DFT results

Fe4Co3Mn (Im-3m) | GGA-PBEsol | net spin moment: 2.2 μB/atom
Co1 Ga1 O3 (Pm-3m, cubic), in the InCoO3 lattice | LDA (remark: doubtful) | net spin moment: 0.3 μB/atom
spinel CdCr2S4, in the ferromagnetic phase | GGA-PBEsol | net spin moment: 0.9 μB/atom; vs measured: CdCr2S4 (spinel, Fd-3m): saturation moment per atom 0.86 μB
F3 Na1 Ni1 (Pm-3m, cubic), in the NiHgF3 lattice | WC | net spin moment: 0.4 μB/atom; vs measured: unstrained F3 Na1 Ni1 (phase not stated): saturation moment per atom 0.0118 μB (in a saturating field, 77 K, weak ferromagnetic moment of canted antiferromagnet)